r2SCAN+rVV10 run on C96H54 model of a-C:H at 36 at% H, one Cl2 molecule, at one cell's lowest site, centred 2.29 Å from the nearest atom of the undisturbed glass, closest contact Cl to H 2.06 Å, at rest (remark: the glass is a bond-switching model; for the intact gas, which may also react with the glass) finished: harmonic wavenumber of the guest with the glass held still (highest mode) = 380 cm-1, harmonic wavenumber of the guest with the glass held still (2nd highest mode) = 260 cm-1, harmonic wavenumber of the guest with the glass held still (3rd highest mode) = 210 cm-1, harmonic wavenumber of the guest with the glass held still (4th highest mode) = 170 cm-1, harmonic wavenumber of the guest with the glass held still (5th highest mode) = 150 cm-1, harmonic wavenumber of the guest with the glass held still (6th highest mode) = 130 cm-1
r2SCAN on HSE06 geometries run on monoclinic hafnium(IV) oxide, copper substituting for hafnium (Cu(Hf)), charge 0, spin 1/2, about C1 symmetry, nucleus: O with 3 Hf at 2.07 to 2.15 Å, 2.66 Å from the atom with the most spin (remark: a lower, rearranged state exists; in a test radical the isotropic part was over 25% off the all-electron value) finished: isotropic ¹⁷O hyperfine coupling a = -6.63 MHz, axial ¹⁷O hyperfine coupling b (A∥ = a + 2b) = -5.94 MHz
LAK on r2SCAN geometries run on low-density amorphous InGaZnO4 (5.24 g/cm³), O atom (bonded to 1 In and 2 Ga; 2.88 Å from the defect) at an O vacancy holding two H (charge +2; as one H on metal and a hydroxyl; the missing O was bonded to 2 In and 1 Ga; nearest metals Ga at 1.8 Å, In at 2.3 Å, In at 2.4 Å, Ga at 3.2 Å and In at 3.4 Å) (remark: such values missed their lab check; a learned potential made the glass) finished: quadrupole coupling C_Q of ¹⁷O = 4.41 MHz
RPBE//rev-vdW-DF2 run on reaction Ru(EtCp)2* → Ru(EtCp)* + (EtCp)* on Ru(0001) (remark: the path may rise further; only an estimate, as no saddle converged; the reactant is unbound in this method, so this means little) finished: activation barrier from the adsorbed reactant = 2.01 eV
B2GP-PLYP-D3(BJ)//ωB97X-D3(BJ) run on gas-phase dissociative ionization e⁻ + MgCl(OEt) → Mg(OEt) + Cl⁺ + 2 e⁻ (remark: not checked against measurements) finished: thermochemical threshold energy at 0 K = 17.61 eV
HSE06 on r2SCAN geometries run on cubic lead monotelluride (PbTe) [Fm-3m], slip by 1/6[-1-12] on the (111) plane (remark: not checked against measurements; the crystal is soft or unstable, so it depends on the cell's height) finished: unstable stacking fault energy (relaxed only along the normal) = 261 mJ/m², fault energy after the whole slip (relaxed only along the normal) = 254 mJ/m²
PBEsol ΔSCF on r2SCAN+rVV10 geometries run on Rh(111) (clean surface), Cl atom (in Cl3Si; bonded to Si) of reacted SiCl4 (split into Cl3Si (on Rh) and Cl (on Rh)), coverage 1.01 per nm² (remark: not checked against measurements; other products may be lower) finished: core-level Cl 2p3/2 binding-energy shift (relative to Cl bonded to Si in gaseous SiCl4, after adding the adsorbate-free surface's work function) = -2.33 eV
r2SCAN ΔSCF on r2SCAN+rVV10 geometries run on a-SiO2 with OH coverage of 4.1 nm⁻², O atom (in C7H9O2Si; bonded to H and Si; accepting an H bond from O) of the adsorbed product of the step O-SiPh(OMe)2* + H2O → O-SiPh(OH)(OMe)* + MeOH (earlier: SiPh(OMe)3 binds at O-H and loses OMe as MeOH), coverage 0.69 per nm² (remark: its lab check passed, but had no case like this; one small patch, and a learned potential made the glass; the surface is metastable, as it has a lower form; the product may have lower forms) finished: core-level O 1s binding energy (from the vacuum level of the adsorbate-free surface, calibrated to one measured line) = 539.10 eV, core-level O 1s binding-energy shift (relative to the substrate's own line) = 0.89 eV, initial-state part of the O 1s shift (relative to the substrate's own line) = 0.35 eV, final-state (screening) part of the O 1s shift (relative to the substrate's own line) = 0.54 eV
r2SCAN meta-GGA run on S-for-Co substitution at the fluorite CoSi2 Σ3 (112)[1-10] STGB, substituting for Co 3.2 Å from the boundary plane, one solute atom per 1.04 nm² (remark: not checked against measurements) finished: segregation energy from a substitutional site in bulk CoSi2 (negative if bound) = 0.72 eV
scalar-relativistic CCSD(T) run on Al–Nb pair (neutral atoms, isolated), lowest electronic state found, spin-unrestricted (remark: less sure, as one determinant describes the pair poorly; unlike r2SCAN's) finished: net number of unpaired spins (1.8 Å apart) = 0.00
ωB97M-V/SMD//B3LYP-D4 run on reaction of H3PO4 with GeH(OH)(GeH3)2 in aqueous solution to form H2O and P(O)(OH)2(OGeH(GeH3)2), undissociated molecules at 1 mol/L in pure water, no explicit solvent (remark: checked against only a few measurements) finished: Gibbs energy of reaction at 25 °C = -14.9 kJ/mol, electronic energy of reaction = -38.3 kJ/mol
DD-r2SCAN run on cubic boron nitride (BN) [F-43m], vanadium substituting for boron, in its lowest form at each charge (remark: not checked against measurements) finished: isotropic principal value of the elastic dipole (positive if it expands the crystal) (charge 0) = 28.1 eV
r2SCAN meta-GGA run on amorphous InGaZnO_x (In/Ga/Zn molar ratio 4/1/1), O atom (bonded to 3 In and 1 Zn; 2.60 Å from the defect) at an O vacancy holding two H (charge +2; as one H on metal and a hydroxyl; the missing O was bonded to 3 In and 1 Zn; nearest metals Zn at 1.9 Å, In at 2.1 Å, In at 2.2 Å, In at 2.4 Å and In at 3.6 Å) (remark: not checked against measurements; a learned potential made the glass; without the cell's charged background, about 0.2 eV higher per unit of positive charge; with the core hole its sign may differ) finished: initial-state O 1s binding-energy shift (relative to its element's mean in the defect-free film) = 0.19 eV, initial-state O 1s binding-energy shift (relative to the same atom without the defect) = 0.35 eV
r2SCAN meta-GGA run on tetragonal tantalum monophosphide (TaP) [I41md], freestanding nanowire (growth direction [100], diameter 0.78 nm), 10 atoms per repeat, as Ta5P5 (remark: this method missed its lab check on elements' work functions) finished: work function = 4.20 eV
HSE06 hybrid DFT run on α-trisilicon tetranitride [P31c], hafnium substituting for silicon (Hf(Si)), on the 6c site with 4 N neighbours at a mean 1.74 Å (remark: a further charge may be stable; the carriers may be the host's own; a charge may not be stable) finished: lowest stable charge = -4 e
r2SCAN+rVV10 run on polar orthorhombic ZrO2 (space group Pca2_1) with 3.12% of the cations replaced by Gd and 3.12% by Nb, stress-free, one quasi-random Zr30GdNbO64 cell, uniform polarization reversal with oxygen crossing the cation planes, through Pbcm finished: mean travel of the anions relative to the cations = 0.697 Å, effective charge of an anion over its travel = -2.02 e